DFT results

r2SCAN gives rhombohedral BiCTi$_2$ [R$\bar{3}$m, No. 166] a Ti 3d projected DOS at the Fermi level (states/eV per Ti atom) of 1.08, a C 2p projected DOS at the Fermi level (states/eV per C atom) of 0.044, a Bi 6s projected DOS at the Fermi level (states/eV per Bi atom) of 0.025 and a Bi 6p projected DOS at the Fermi level (states/eV per Bi atom) of 0.37.